Computed values

With r²SCAN shifted to the HSE06 gap, we obtain for orthorhombic Ca2MgWN4 (Pmn2_1) a refractive index in the long-wavelength limit of 2.21, an optical dielectric constant of 4.89, a RI at 589 nm of 2.30, a zero-frequency electronic birefringence Δn(0) of 0.022, a birefringence at 589 nm of 0.031 and a constringence of 20.